We ran DFT-r2SCAN on monoclinic potassium aluminium tetrafluoride (P2_1/m, no. 11) and found that its formation energy per atom is -3.65 eV atom⁻¹.
When hexagonal Mo2Ga2C (P6_3/mmc, no. 194) is calculated with anisotropic Eliashberg theory in r2SCAN, the superconducting transition temperature from anisotropic Eliashberg theory with the r2SCAN functional is 0.0 K.
When AgCdCr4Se8 (F-43m) is calculated with DFT-r2SCAN, the volumetric mass density is 5.67 g/cc, the ΔE vs. competing phases is 4 meV atom⁻¹, the crystal binding energy relative to isolated atoms is 3.46 eV atom⁻¹ and the electronic DOS g(EF) is 0.35 per eV per atom.
When the (110) surface of orthorhombic Cd4Ge2O7(O3) (Imm2, no. 44) is calculated with DFT-r2SCAN, the E_surf is 0.85 J/m^2.
We ran r2SCAN+rVV10 on orthorhombic RbZnCl3 (Cmc2_1, no. 36) and found that its theoretical electronic band gap is 4.98 eV.
Experimentally, GaP (F-43m) has a density of 4.13 g/cm³ (zincblende, 300 K). When zinc-blende gallium monophosphide (F-43m, no. 216) is calculated with DFT-r2SCAN, the volumetric mass density is 4.13 g/cc and the ΔE vs. competing phases is -465 meV atom⁻¹.
As measured, Al2O3 (corundum, R-3c) has a density of 4 g/cm³ (ruby). As measured, Al2O3 (α, R-3c) has a band gap of 8.8 eV (direct). When Rh2O3(II)-type aluminum(III) oxide is calculated with DFT-HSE06, the theoretical minimum direct band gap is 7.57 eV, the volumetric mass density is 4.09 g/cc and the ΔE vs. competing phases is 101 meV atom⁻¹.
We ran derived from AMSET without the carriers' screening of phonons (r2SCAN's bands fitted to HSE06's, with spin-orbit coupling), and from the phonons' Boltzmann equation (r2SCAN) on orthorhombic GaOF (Pmn2_1, no. 31) and found that its figure of merit zT at 600 K and optimal electron doping, with κl scaled from its 300 K value is 0.0467.